bixbyite In2O3 in Ia-3, Cl on O's site, charge +1, C1 symmetry, atom: the defect's Cl, with 4 In and 4 O as neighbours by HSE06 at r2SCAN's lattice -> Einstein frequency along the stiffest axis (all other atoms fixed) 373 cm⁻¹
amorphous In-Ga-Zn oxide (In:Ga:Zn = 3:1:2), O atom (neighbours In at 2.04 Å (which has 6 O), In at 2.08 Å (6 O), In at 2.19 Å (6 O)), defect-free, quenched sample 7, 1 eV broadening, energy scale calibrated to ZnO's measured peak by LAK with a full core hole on r2SCAN geometries (remark: not checked against measurements; a learned potential made the glass) -> oxygen K-edge photoabsorption cross section at peak 1 of 2 1.12 Mb, oxygen K-edge photoabsorption cross section at peak 2 of 2 0.75 Mb
layered hexagonal (held flat) GaN with Li on 2.08% of the cation sites and Si on 4.17% of the cation sites, stress-free, one quasi-random Ga45Si2LiN48 cell by r2SCAN+rVV10 -> mean Ga charge state from Bader partitioning, positive for electron loss 1.71 e, mean Si charge state from Bader partitioning, positive for electron loss 3.12 e, mean Li charge state from Bader partitioning, positive for electron loss 0.88 e, mean N charge state from Bader partitioning, positive for electron loss -1.75 e
beta-gallium oxide in C2/m, no. 12, O_i center, net magnetization 0 μB (q = 0), 1 μB (q = -1), metastable geometry for q = 0 by DD-r2SCAN (remark: a lower electronic state was found; one charge is never the lowest (negative U); such values missed their lab check) -> vertical optical ionization energy, electron to the conduction band, initial charge state -1 4.43 eV
a-GaZnO (Ga:Zn = 1:1), O atom (bonded to 1 Ga and 3 Zn; 3.27 Å from the defect) at an O vacancy holding one H (charge -1; as H on metal; the missing O was bonded to 2 Ga and 1 Zn; nearest metals Zn at 1.7 Å, Ga at 1.7 Å, Ga at 2.1 Å, Zn at 3.4 Å and Ga at 3.5 Å) by LAK on r2SCAN geometries (remark: such values missed their lab check; a learned potential made the glass; metals trap two of the electrons) -> electric quadrupole coupling constant C_Q of the O-17 nucleus -2.66 MHz
amorphous mixed oxide of indium, gallium and zinc in the atomic proportions 5:1:3, O atom (bonded to 3 In; 2.27 Å from the defect) at interstitial H (charge -1; as H on metal; nearest metals Zn at 1.7 Å, In at 1.9 Å, In at 2.7 Å, In at 3.3 Å and Ga at 3.3 Å) by HSE06 on r2SCAN geometries (remark: such values missed their lab check; a learned potential made the glass; usually not the lowest form at this charge) -> electric quadrupole coupling constant C_Q of the O-17 nucleus 5.97 MHz
the first intermediate in the aqueous cleavage of the Si-Si bond of Si(SiH3)(OH)2-SiH3 (a cluster model of silicon) by OH⁻, no further explicit waters, etchant at 1 mol/L, associative path; at this point: adduct by B3LYP-D4/C-PCM -> Si–Si(leaving group) distance 2.371 Å
amorphous mixed oxide of indium, gallium and zinc in the atomic proportions 2:1:2, O atom (bonded to 1 Ga and 3 Zn; 3.24 Å from the defect) at an O vacancy holding one H (charge -1; as H on metal; the missing O was bonded to 1 In, 1 Ga and 1 Zn; nearest metals Ga at 1.5 Å, Zn at 1.9 Å, In at 2.0 Å, Zn at 3.4 Å and Zn at 3.7 Å) by r2SCAN meta-GGA (remark: such values missed their lab check; a learned potential made the glass; it may ionize in a larger cell; metals trap two of the electrons, and in HSE06 such forms are almost never as stable as charge +1) -> electric quadrupole coupling constant C_Q of the O-17 nucleus 3.32 MHz, EFG asymmetry parameter η 0.35
zircon-type hafnium silicate, (N_O + F_O) complex, charge-state-specific ground-state geometry by r2SCAN meta-GGA (remark: not checked against measurements) -> relaxation volume of the defect with charge 0 3.0 Å^3, rate of change of formation energy with (001) in-plane biaxial tensile strain at charge 0 -47 meV/%, strain sensitivity of the defect formation energy under [100] uniaxial tensile stress, signed minimum over orientations (q = 0) -49 meV/%, rate of change of the formation energy with uniaxial-stress tensile strain along [100], q = 0, highest value over orientations 4 meV/%
the reactant complex of the gas-phase abstraction Ru(PhEt)(chd) + F → Ru(cyclo[C(CH2CH2)CHCHCHCHCH])(chd) + HF, doublet; PhEt: ethylbenzene, chd: 1,3-cyclohexadiene by ωB97X-D3(BJ) -> C–H distance (bond broken in the reaction) 1.10 Å, C-H MBO (bond broken on reaction) 0.96, F-H bond distance (bond that forms during the reaction) 2.58 Å, bond order (Mayer) of the F–H bond formed on going from reactants to products 0.00
bimolecular oxidative-addition reaction between IrH(CO)3(g) and SiH2Cl2(g) producing IrH(SiH2Cl)Cl(CO)3(g) by PW6B95-D3(BJ)//ωB97X-D3(BJ) (remark: the same calculation in ωB97M-V missed its lab check on transition metals' reaction enthalpies) -> enthalpy of reaction at 298 K -29.1 kJ mol⁻¹
a-GaZnO (Ga:Zn = 5:1), O atom (neighbours Ga at 1.84 Å (which has 4 O), Zn at 1.87 Å (4 O), Ga at 1.91 Å (3 O); 2.93 Å from the defect) at an O vacancy holding one H (charge 0; as H on metal; the missing O was bonded to 3 Ga; nearest metals Ga at 2.0 Å, Ga at 2.0 Å, Ga at 2.1 Å, Ga at 3.2 Å and Ga at 3.4 Å) by HSE06 on r2SCAN geometries (remark: a learned potential made the glass; it may ionize in a larger cell; this form is never the stable one in HSE06) -> spin-up minus spin-down s-electron count in the atomic PAW sphere 0.017 electrons, p spin population ρp inside the atom's PAW sphere 0.035 electrons